DFT results

Compound & Space group & System & Method & Result \\
\hline
CsRbBr2F2 & I4mm & - & DFT-LDA & calculated band gap 2.2 eV \\
In2Ga3As4Sb & Cm & on the lattice of In2Al3As4Sb & GGA-PBEsol & lowest optical phonon at the zone centre (negative if imaginary) 47.08 cm⁻¹ \\